rhombohedral HgIn (No. 166), substitutional silicon impurity at the indium site, 12.5% Si doping, +2.4% biaxial strain in the (0001) plane by PBEsol → electronic density of states near the Fermi level (within about 0.4 eV) 0.418 states/eV per atom